Computed values

1. cubic V6FeGe (space group Pm-3): MACE-MPA-0 (machine-learned potential) lowest zone-centre optic mode frequency (negative when imaginary) 107.6 cm^-1
2. monoclinic CuSnO3 (space group C2/m): MACE-MPA-0 (machine-learned potential) lowest zone-centre optic mode frequency (negative when imaginary) 49.62 cm^-1
3. LaAlH6 (space group R-3m), +1% biaxial strain in the (0001) plane: PBE lowest zone-centre optic mode frequency (negative when imaginary) -39.62 cm^-1
4. rhombohedral AgCrS2 (space group R3m): PBEsol lowest zone-centre optic mode frequency (negative when imaginary) 43.30 cm^-1
5. NaInO2 (space group R-3m), +2.4% biaxial strain in the (0001) plane: PBE (remark: doubtful) lowest zone-centre optic mode frequency (negative when imaginary) 131.9 cm^-1
6. tetragonal perovskite PbTiO3, +0.8% (001) biaxial strain: PBEsol lowest zone-centre optic mode frequency (negative when imaginary) 77.51 cm^-1, average high-frequency dielectric constant 7.352, directionally averaged long-wavelength refractive index 2.712; vs observed: unstrained PbTiO3 (P4mm): electronic permittivity = 6.25, refractive index = 2.6977 (at 589 nm)
7. MoRu2IrO8 (space group Pmmm): SevenNet-0 (machine-learned potential) lowest zone-centre optic mode frequency (negative when imaginary) 68.71 cm^-1
8. WMo7N8 (space group P-6m2): PBEsol lowest zone-centre optic mode frequency (negative when imaginary) 65.14 cm^-1